formula & symmetry & case & functional & remark & result \\
\hline
β-Ag$_{2}$Te (001) & P2$_{1}$/c & 11.6 Å thick film & RPBE & doubtful: it includes the strain energy of another functional's geometry & surface formation energy 0.3 J m-2 \\
VSc$_{2}$N$_{3}$ & - & film, in (10-10) orientation,, thickness ≈ 8 Å, indexed as {211} in the underlying cubic cell & HSE06+D3(BJ)-ATM & - & calculated E$_{gap}$ 0.0 eV \\
alpha-cristobalite-like CO2 & P41212 & (100) surface, 4.1 Å film & LDA & - & electron affinity (EA) 3.7 eV \\
Sc$_{2}$MgGeO$_{6}$ (010) & P2$_{1}$/c & 10.6 Å thick film & LDA & - & electron affinity (EA) 3.5 eV \\